## LaY2Al2 (space group P4/mbm)
r2SCAN results
formation energy: -0.32 eV/atom

## tetragonal Ba2Ag3In4Al (space group P-4m2)
r2SCAN results
formation energy: -0.37 eV/atom

## tetragonal Ba3Cu2 (space group P4/mbm)
r2SCAN results
formation energy: 0.05 eV/atom

## monoclinic Li3LaNp2S6 (space group C2/m)
r2SCAN results
formation energy: -1.96 eV/atom

## orthorhombic PaBr2Cl2 (space group Cmmm)
r2SCAN+rVV10 results
formation energy: -1.89 eV/atom

## PrO(NO3) (space group Aem2)
r2SCAN+rVV10 results
formation energy: -1.79 eV/atom

## trigonal NaLi2YSb2 (space group P-3m1)
r2SCAN results
formation energy: -0.94 eV/atom

## monoclinic Ca2Cu (space group C2/m)
r2SCAN results
formation energy: -0.06 eV/atom

## Sr2YCu2CrO8 (space group P4/mmm)
r2SCAN+U results
formation energy: -2.33 eV/atom

## Rb3Ag2PuCl9 (space group C2/m)
r2SCAN+U results
formation energy: -1.77 eV/atom

## monoclinic Ba3Pd7Ge4 (space group C2/m)
r2SCAN results
formation energy: -0.61 eV/atom

## rhombohedral RbInO2 (space group R-3m)
r2SCAN results
formation energy: -1.74 eV/atom

## triclinic CaCuHg2F8 (space group P-1)
r2SCAN+U results
formation energy: -2.32 eV/atom

## tetragonal Cs3CdBr5 (space group I4/mcm)
r2SCAN+rVV10 results
formation energy: -1.74 eV/atom

## orthorhombic SrPd5Ga2 (space group Immm)
r2SCAN results
formation energy: -0.67 eV/atom

## C10H18Cl2N2O4Zn (space group C2/c)
r2SCAN+rVV10 results
formation energy: -0.49 eV/atom

## Ni3Mn2Sb(PO4)6 (space group P1)
r2SCAN+U results
formation energy: -2.02 eV/atom

## monoclinic HgTi2I6 (space group C2/m)
r2SCAN+U+rVV10 results
formation energy: -0.75 eV/atom

## C14H10FN3O (space group P-1)
r2SCAN+rVV10 results
formation energy: -0.12 eV/atom

## V6MnRu5 (space group Immm)
r2SCAN results
formation energy: -0.29 eV/atom

## trigonal Rb2GdTmS4 (space group P-3m1)
r2SCAN+rVV10 results
formation energy: -2.16 eV/atom

## cubic Gd4IrIn (space group F-43m)
r2SCAN results
formation energy: -0.60 eV/atom

## orthorhombic Mg2Hg (space group Pnma)
r2SCAN results
formation energy: -0.23 eV/atom
expt.: Mg2Hg (phase not stated): formation enthalpy = -79.9 kJ/mol, or -0.276 eV/atom (298 K, Knudsen effusion mass spectrometry)

## TiV3 (space group P4/nmm)
r2SCAN results
formation energy: 0.01 eV/atom